Computed values

Within transition-state theory on optB88-vdW//r2SCAN+rVV10 (no better than guessing on published processes), the initial uptake of tricarbonyl(trimethylenemethane)ruthenium with no inhibitor on bare Ru(0001) versus amorphous SiO2 with 4.1 Si-CH3 per nm² (precursor at 10 Pa) (remark: r2SCAN+rVV10 missed its lab check on sticking probabilities; first steps on ideal surfaces, not a film's selectivity; one patch of a glass that a learned potential made; the slab may have a lower form; this approach missed its lab check on selectivity; uptake on Ru(0001) may be too high; uptake on methylated SiO2 may be too low) is found to have a log10 of the uptake rate on Ru(0001) over that on methylated SiO2 (150 °C) of 15.5, a log10 of the uptake rate on Ru(0001) over that on methylated SiO2 (250 °C) of 12.9 and a log10 of the uptake rate on Ru(0001) over that on methylated SiO2 (350 °C) of 11.2.